Simulation summary

With r2SCAN+U, we obtain for Ag3Ni3PdO8 in C2/m a free-carrier plasma frequency of 1.45 eV, a Fermi-surface rms average of v$_{F}$ of 2.56 ×10⁵ m/s, a ρ$_{0λ}$ product of 65.4 ×10⁻¹⁶ Ω m², a min. plasma freq. of 1.18 eV, a Drude plasma energy (maximum over directions) of 1.63 eV and a ρ$_{0λ}$ along the best axis of 50.7 ×10⁻¹⁶ Ω m². Calculations on NiAs-type RhBi in P63/mmc with DFT-r2SCAN yield a free-carrier plasma frequency of 6.39 eV, a Fermi-surface rms average of v$_{F}$ of 7.40 ×10⁵ m/s, a ρ$_{0λ}$ product of 9.37 ×10⁻¹⁶ Ω m², a min. plasma freq. of 5.70 eV, a Drude plasma energy (maximum over directions) of 6.71 eV and a ρ$_{0λ}$ along the best axis of 8.51 ×10⁻¹⁶ Ω m². With DFT-r2SCAN, we obtain for RhHfP in No. 11 a free-carrier plasma frequency of 2.27 eV, a Fermi-surface rms average of v$_{F}$ of 3.35 ×10⁵ m/s, a ρ$_{0λ}$ product of 34.5 ×10⁻¹⁶ Ω m², a min. plasma freq. of 1.64 eV, a Drude plasma energy (maximum over directions) of 3.09 eV and a ρ$_{0λ}$ along the best axis of 20.2 ×10⁻¹⁶ Ω m². With DFT-r2SCAN, we obtain for Sc3Rh5Pd2P2 in I4/mmm a free-carrier plasma frequency of 3.55 eV, a Fermi-surface rms average of v$_{F}$ of 3.72 ×10⁵ m/s, a ρ$_{0λ}$ product of 16.2 ×10⁻¹⁶ Ω m², a min. plasma freq. of 3.01 eV, a Drude plasma energy (maximum over directions) of 3.79 eV and a ρ$_{0λ}$ along the best axis of 13.7 ×10⁻¹⁶ Ω m². With DFT-r2SCAN, we obtain for Cd$_{3}$Dy in No. 63 a free-carrier plasma frequency of 4.66 eV, a Fermi-surface rms average of v$_{F}$ of 6.63 ×10⁵ m/s, a ρ$_{0λ}$ product of 15.9 ×10⁻¹⁶ Ω m², a min. plasma freq. of 3.94 eV, a Drude plasma energy (maximum over directions) of 5.36 eV and a ρ$_{0λ}$ along the best axis of 11.8 ×10⁻¹⁶ Ω m². Calculations on SnRh$_{2}$La in No. 59 with DFT-r2SCAN yield a free-carrier plasma frequency of 3.42 eV, a Fermi-surface rms average of v$_{F}$ of 4.30 ×10⁵ m/s, a ρ$_{0λ}$ product of 21.3 ×10⁻¹⁶ Ω m², a min. plasma freq. of 1.40 eV, a Drude plasma energy (maximum over directions) of 4.71 eV and a ρ$_{0λ}$ along the best axis of 11.9 ×10⁻¹⁶ Ω m². With DFT-r2SCAN, we obtain for Hf$_{5}$Ge$_{4}$ in No. 193 a free-carrier plasma frequency of 3.30 eV, a Fermi-surface rms average of v$_{F}$ of 4.63 ×10⁵ m/s, a ρ$_{0λ}$ product of 22.0 ×10⁻¹⁶ Ω m², a min. plasma freq. of 2.63 eV, a Drude plasma energy (maximum over directions) of 4.35 eV and a ρ$_{0λ}$ along the best axis of 14.1 ×10⁻¹⁶ Ω m². With DFT-r2SCAN, we obtain for Y2Pd2In in Cmmm a free-carrier plasma frequency of 4.27 eV, a Fermi-surface rms average of v$_{F}$ of 5.86 ×10⁵ m/s, a ρ$_{0λ}$ product of 16.8 ×10⁻¹⁶ Ω m², a min. plasma freq. of 2.85 eV, a Drude plasma energy (maximum over directions) of 5.19 eV and a ρ$_{0λ}$ along the best axis of 12.0 ×10⁻¹⁶ Ω m².